F in I4/m | PET-OMat-S+D3(BJ) (machine-learned potential) (remark: without LO-TO splitting) | highest zone-center phonon frequency 977 cm⁻¹
Ba2MgAgAu4Zn4 in C2/m | GGA-PBEsol | lowest optical phonon at the zone centre (negative if imaginary) 39.64 cm⁻¹